| Formula | Space group | Case | Method | Remark | Result |
|---|---|---|---|---|---|
| Ti₃WAl₂C₂ | P3m1 | zirconium incorporated on the titanium sublattice (site 2 of 3), 1/12 substitution | BEEF-vdW | - | density of states within about 0.4 eV of the Fermi level 0.400 states/eV per atom |
| B19′ TiPd | - | (010) surface, 6.8 Å thick film | hybrid DFT (HSE06) | - | density of states within about 0.2 eV of the Fermi level 0.942 states/eV per atom |
| CuFe₂S₃ | Pnma | - | PBEsol+DMFT | - | largest lasting moment of a d shell in the paramagnet 0.527 μB; largest instantaneous moment of a d shell 1.872 μB |
| In₆AlP₇ | C2 | lead incorporated on the indium sublattice (site 3 of 3), 1/12 substitution | hybrid DFT (HSE06) | doubtful: the moment doesn't fit the electron count, so bands are partly filled on this k-mesh | calculated widest gap near the Fermi level 0.772 eV; calculated gap between filled and empty levels 0.000 eV; net spin moment of the cell 0.750 μB; largest spin moment on one atom 0.104 μB |
| NbNi₂ | I4/mmm | - | AM05 | - | density of states within about 0.4 eV of the Fermi level 0.633 states/eV per atom |
| K₂NaScF₆ | - | thin (100)-oriented layer, ca. 12 Å thick, outermost fluorine exchanged for chlorine | DFT (LDA) | - | electron affinity 3.61 eV |
| Sc₂Ru₃Ni | R3̄m | neutral oxygen interstitial, cell size N_atoms = 24 | DFT (LDA) | - | density of states within about 0.4 eV of the Fermi level 0.882 states/eV per atom |
| SrPtGa6 | P4/mmm | neutral Ga vacancy (9-fold site), 32-atom cell | DFT (r2SCAN) | - | mean outward shift of the defect site's first shell of neighbours -0.057 Å; largest shift of a host atom 0.241 Å |
| MgCuAs | P3m1 | (112̄0) surface, 4.1 Å thick film | DFT (r2SCAN) | - | mean distance to the nearest neighbour 2.436 Å; distance between the film's outermost nuclei 2.458 Å; shortest distance between two atoms 2.326 Å |
| TaMoN | P4/nmm | antimony incorporated on the molybdenum sublattice, 25% Sb-doped | hybrid DFT (HSE06) | - | density of states within about 0.4 eV of the Fermi level 0.251 states/eV per atom |
| TaVO₅ | Pmc2₁ | neutral oxygen vacancy (site 5 of 5), vs. pure elements, 28 atoms/cell | DFT (r2SCAN) | doubtful: it includes the strain energy of another functional's geometry | formation energy 2.78 eV |
| Y₆Co₂Zn | Immm | - | DFT (r2SCAN) | - | density of states within about 0.4 eV of the Fermi level 0.974 states/eV per atom |
| Sn3GeO8 | Immm | (010) surface, 9.9 Å film | hybrid DFT (HSE06) | - | calculated band gap 2.01 eV |
| MoGaO₄ | I4₁md | (110) surface, 6.9 Å thick film | optB88-vdW | - | magnetic moment 0.08 μB per atom |
| NbTi₃O₈ | C2/m | neutral oxygen interstitial, cell size N_atoms = 36 | r2SCAN+rVV10 | - | density of states within about 0.4 eV of the Fermi level 0.315 states/eV per atom |
| PtBiSe | P2₁3 | tungsten incorporated on the bismuth sublattice, 1/8 substitution | DFT (PBEsol) | - | density of states within about 0.4 eV of the Fermi level 0.450 states/eV per atom |